Calculated properties

- P substituting for Co at the coincidence interface of Si-terminated CoSi2(111) with Si-terminated 3C-SiC(111), ground-state solute site, one solute per 1.10 nm² of interface, lattice-matched at 9:13 surface cells with a 13.9° twist, SiC strained by 1.5% and 1.5%: r²SCAN (remark: an idealized interface, with no sites tried inside the SiC) shortest P–Si interatomic distance involving the solute 2.31 Å, Bader charge on the P solute atom -1.82 e, site volume of the P solute from Voronoi tessellation 13.3 Å^3
- P substituting for Co at the coincidence interface of Si-terminated CoSi2(111) with Ta-terminated WC-type TaN(0001), ground-state solute site, one solute per 0.86 nm² of interface, lattice-matched at 7:12 surface cells with a 10.9° twist, TaN strained by -2.2% and -2.2%: r²SCAN (remark: an idealized interface, with no sites tried inside the TaN) shortest P–Si interatomic distance involving the solute 2.37 Å, shortest P–Ta interatomic distance involving the solute 2.49 Å, Bader charge on the P solute atom -1.19 e, site volume of the P solute from Voronoi tessellation 14.7 Å^3
- P substituting for Mo at the coincidence interface of tetragonal MoSi2(110) with Ta-terminated WC-type TaN(0001), most stable site, one solute atom per 0.71 nm², matched at 4:9 surface cells, rotated by 0.1°, TaN strained by 2.8% and 2.5%: r²SCAN (remark: an idealized interface, with no sites tried inside the TaN) shortest P–Si interatomic distance involving the solute 2.31 Å, shortest P–Mo interatomic distance involving the solute 2.60 Å, shortest P–Ta interatomic distance involving the solute 2.69 Å, Bader charge on the P solute atom -1.37 e, site volume of the P solute from Voronoi tessellation 14.7 Å^3